Computed values

Calculations on Cr(C) in cubic diamond (C) (charge 0, spin 1, about Td symmetry, nucleus: C with 4 C at 1.54 to 1.56 Å, 2.96 Å from the atom with the most spin, mean of 12 alike) with DFT-HSE06 yield a ¹³C hyperfine tensor eigenvalue with the smallest absolute value of 0.79 MHz, an intermediate-magnitude principal value of the ¹³C hyperfine tensor of -1.54 MHz, a ¹³C hyperfine tensor eigenvalue with the largest absolute value of -1.76 MHz and a core-polarization contribution to the ¹³C isotropic hyperfine coupling constant of 0.16 MHz. Calculations on Al on Si's site next to Ge on Si's site in 4H-SiC (space group P63mc) (4H polytype, charge 0, spin 1/2, on the hexagonal site of Si and the hexagonal site of Si, about C1 symmetry, nucleus: C with 3 Si at 1.88 Å and 1 Ge at 1.98 Å, 6.3 Å from the atom with the most spin) with DFT-HSE06 (remark: probably depends on the cell's size) yield a ¹³C hyperfine tensor eigenvalue with the smallest absolute value of -2.77 MHz, an intermediate-magnitude principal value of the ¹³C hyperfine tensor of -2.87 MHz, a ¹³C hyperfine tensor eigenvalue with the largest absolute value of 24.9 MHz and a core-polarization contribution to the ¹³C isotropic hyperfine coupling constant of -10.7 MHz.